Calculated properties

HSE06+SOC gives p-type carriers in BaF6Ge2 in C2/c a thermoelectric power (TEP) at 600 K with doping of 1e+18 per cubic centimetre of 699 uV/K, a thermoelectric power (TEP) at 600 K with doping of 1e+19 per cubic centimetre of 500 uV/K, a thermoelectric power (TEP) at 600 K with doping of 1e+20 per cubic centimetre of 304 uV/K and a thermoelectric power (TEP) at 600 K with doping of 1e+21 per cubic centimetre of 122 uV/K.
r2SCAN meta-GGA predicts that ilmenite-type MgGeO3 in R-3 has a square root of the per-axis mean-square displacement (MSD) of Mg at 0 K of 0.048 Å, a square root of the per-axis mean-square displacement (MSD) of Ge at 0 K of 0.032 Å and a square root of the per-axis mean-square displacement (MSD) of O at 0 K of 0.050 Å.